Calculated properties

Ga₃Al₂P₃Sb₂(100) surface [#44], 4.0 Å slab / PBEsol / ionization potential (IP) 5.42 eV
Mn₆Fe₂Co intermetallic [#71] / PBEsol / average distance from Mn to its 8 nearest neighbors 2.394 angstrom